Formula, Space group, Functional, Result
rhombohedral Te₈Tl₄UY₃, "R3̄m, rhombohedral", r²SCAN+rVV10, mean Tl Bader volume 32.1 Å^3; mean Y Bader volume 16.7 Å^3; mean U Bader volume 24.2 Å^3; mean Te Bader volume 43.9 Å^3
tetragonal Cs₂H₆N₃Na, "P4₂/m, tetragonal", r²SCAN, mean Cs Bader volume 38.0 Å^3; mean Na Bader volume 9.4 Å^3; mean N Bader volume 21.6 Å^3; mean H Bader volume 6.8 Å^3
La4Y11S22, C2/m, r²SCAN, mean La Bader volume 20.9 Å^3; mean Y Bader volume 14.6 Å^3; mean S Bader volume 29.8 Å^3
tetragonal Pt₃SbY, "I4mm, tetragonal", r²SCAN, mean Y Bader volume 15.2 Å^3; mean Pt Bader volume 21.2 Å^3; mean Sb Bader volume 22.1 Å^3
Na3AuIn2, Fd-3m, r²SCAN, mean Na Bader volume 12.5 Å^3; mean Au Bader volume 31.4 Å^3; mean In Bader volume 42.7 Å^3
tetragonal AlFe₆Sn, "P4/mmm, tetragonal", r²SCAN, mean Fe Bader volume 13.2 Å^3; mean Al Bader volume 7.5 Å^3; mean Sn Bader volume 17.4 Å^3
orthorhombic GaGe₂Mg₂Y, "Pmc2₁, orthorhombic", r²SCAN, mean Y Bader volume 16.6 Å^3; mean Mg Bader volume 7.3 Å^3; mean Ga Bader volume 21.8 Å^3; mean Ge Bader volume 34.5 Å^3
orthorhombic CuRh₂Zr₃, "Cmmm, orthorhombic", r²SCAN, mean Zr Bader volume 14.2 Å^3; mean Rh Bader volume 22.5 Å^3; mean Cu Bader volume 17.8 Å^3
hexagonal BLaPtRh₃, "P6/mmm, hexagonal", r²SCAN, mean La Bader volume 19.6 Å^3; mean Rh Bader volume 16.3 Å^3; mean Pt Bader volume 19.7 Å^3; mean B Bader volume 7.0 Å^3
orthorhombic BaO₃Sn₂, "Pnn2, orthorhombic", r²SCAN, mean Ba Bader volume 26.6 Å^3; mean Sn Bader volume 26.5 Å^3; mean O Bader volume 16.3 Å^3
tetragonal PdRhSc₂, "P4/mmm, tetragonal", r²SCAN, mean Sc Bader volume 10.5 Å^3; mean Rh Bader volume 23.9 Å^3; mean Pd Bader volume 23.9 Å^3
monoclinic P₂STe₃Y₆, "C2/m, monoclinic", r²SCAN+rVV10, mean Y Bader volume 16.1 Å^3; mean P Bader volume 31.2 Å^3; mean Te Bader volume 39.0 Å^3; mean S Bader volume 28.5 Å^3
orthorhombic Au₁₀Ga₂Sr, "Fmmm, orthorhombic", r²SCAN, mean Sr Bader volume 17.9 Å^3; mean Au Bader volume 20.6 Å^3; mean Ga Bader volume 12.0 Å^3
monoclinic manganese niobate, "C2/m, monoclinic", r²SCAN+U, mean Mn Bader volume 10.7 Å^3; mean Nb Bader volume 9.5 Å^3; mean O Bader volume 14.2 Å^3
rhombohedral Fe₃O₈, "R3̄m, rhombohedral", r²SCAN+U, mean Fe Bader volume 8.0 Å^3; mean O Bader volume 11.7 Å^3
orthorhombic Mn₂Te₂Y₅, "Cmcm, orthorhombic", r²SCAN+rVV10, mean Mn Bader volume 29.0 Å^3